Calculated properties

crystal & system & method & remark & q$_{Bader}$(attacked P) [e] & AIM charge on the O of the double bond [e] & Bader charge of the molecule-derived attacking H [e] & transferred-H Bader charge [e] \\
\hline
BPSG with an atomic ratio B:P:Si = 3:2:14 (modeled as Si$_{28}$B$_{6}$P$_{4}$O$_{75}$) & reaction P=O + H2 → P(H)-OH of one molecule with one P=O bond, at one 1.46 Å bond picked for a low transition state, with the attacked P bonded to O at 1.46, O at 1.55, O at 1.57 and O at 1.57 Å, and the double bond's O to 1 P, in the product & r²SCAN+rVV10 & the glass is a bond-switching model & 3.53 & -1.38 & -0.49 & 0.62 \\